First-principles data

HSE06 on r2SCAN geometries gives an In atom (bonded to 5 O and 1 H; to 6 O without the defect; 2.00 Å from the defect) at an O vacancy holding two H (charge +2; as one H on metal and a hydroxyl; the missing O was bonded to 4 In; nearest metals In at 1.9 Å, In at 2.2 Å, In at 2.3 Å, In at 2.5 Å and In at 3.7 Å) in In$_2$O$_3$ with an amorphous structure (remark: such values missed their lab check, which had only other elements; a learned potential made the glass) a C_Q (e²qQ/h) of ¹¹⁵In of 227 MHz.